[HSE] Ca2SF2, film with its surfaces parallel to the (11-20) planes, thickness t ≈ 10 Å (ordered-cell indices): E_vac − E_CBM = 1.3 eV
[HSE03] Ga4BNP4 (Cm), (010) facet, slab thickness = 3.6 Å: E_vac − E_CBM = 3.5 eV
[HISS] Y2SSeH2 (P-3m1), (11-20) facet, slab thickness = 7.5 Å: E_vac − E_CBM = 2.7 eV
[AM05] CaMg2PBi (P3m1), (11-20) facet, slab thickness = 8.9 Å: E_vac − E_CBM = 2.9 eV
[r²SCAN] MnTeMoO6, neutral O vacancy defect (Vac_O) (site 3 of 3) in a sheet, 36-atom supercell (remark: doubtful): E_vac − E_CBM = 4.8 eV
[r²SCAN] RbScGeCl6 (P312), (11-20) facet, slab thickness = 6.7 Å: E_vac − E_CBM = 3.4 eV
[r2SCAN+rVV10] CrPO5 (P4/n), atomically thin sheet, 2 layers thick: E_vac − E_CBM = 5.9 eV
[optB86b-vdW] CuIrS2 (C2/m), (100) facet, slab thickness = 11.7 Å: E_vac − E_CBM = 3.9 eV